Q: What does GGA-PBE give for DyMg₇ (Cmcm)?
A: The K0 is 38 GPa.